| Crystal | System | Theory | Remark | Bader charge of Co (ground state) [e] | Bader charge of Co (with the core hole, counting its charge) [e] |
|---|---|---|---|---|---|
| bare CoSi2(111), ending in a Si-Co-Si trilayer | surface Co atom (bonded to 7 Si, and to Si of the adsorbate; 0.4 Å below the adsorbate-free surface's top heavy atom) beside reacted SiCl4 (split into Cl2Si (on Co) and 2 × Cl (on Co and Si)), coverage 0.91 per nm² | r2SCAN on r2SCAN+rVV10 geometries | other products may be lower | -1.14 | -0.81 |